Si0.5Ge0.5(100)-(2×1), with one Cl on each dimer atom, C atom (bonded to H, N and C; one of 2 alike) of intact adsorbed pyridine, coverage 0.82 per nm² by r2SCAN ΔSCF on r2SCAN+rVV10 geometries (remark: one random arrangement of the alloy; a bond of the surface opens; less sure, as electrons probably drifted into a level that the hole pulls down) -> core-level C 1s binding energy (from the vacuum level of the adsorbate-free surface, calibrated to one measured line) 291.82 eV
Ru at the Σ11 (332)[1-10] symmetric tilt grain boundary in bcc Mo, substituting for Mo, 4.3 solute atoms per nm² by r²SCAN -> shortest Ru-Mo distance 2.51 Å, Bader charge of the Ru solute -0.94 e, expansion normal to the boundary, relative to the clean one -0.08 Å